crystal; system; functional; remark; Arrhenius desorption activation energy of the intact molecule at 250 °C [eV]; log10 of the rate coefficient for molecular desorption in s⁻¹ at 150 °C; log10 of the rate coefficient for molecular desorption in s⁻¹ at 250 °C; log10 of the rate coefficient for molecular desorption in s⁻¹ at 350 °C
a-SiO2 slab with 4.1 surface OH per nm²; "bis(ethylcyclopentadienyl)ruthenium adsorbed on a full inhibitor layer of pivalic acid (bound by tBuCOOH + OH* → C5H9O2* + H2O; 2.8 per nm²), 1.45 nm² cell"; transition-state theory on optB88-vdW//r²SCAN+rVV10; "not checked against measurements; one patch of a glass that a learned potential made; the slab has a lower form; with estimated vibrations"; 0.83; 8.3; 10.2; 11.5